transition-state theory on optB88-vdW//r2SCAN+rVV10 (no better than guessing on published processes) run on bare W(110) versus 4H-SiC(0001), with one H on each top Si atom, initial uptake of tetrakis(dimethylamido)hafnium after the inhibitor aniline (100 Pa; a layer with a one-molecule gap in each cell wherever it stays), precursor gas at 10 Pa (remark: r2SCAN+rVV10 missed its lab check on sticking probabilities; first steps on ideal surfaces, not a film's selectivity; this approach missed its lab check on selectivity; uptake on H-terminated SiC is rough; uptake on W(110) may be too high) finished: log10 of the uptake rate on W(110) over that on H-terminated SiC (150 °C) = 12.3, log10 of the uptake rate on W(110) over that on H-terminated SiC (250 °C) = 11.8, log10 of the uptake rate on W(110) over that on H-terminated SiC (350 °C) = 11.3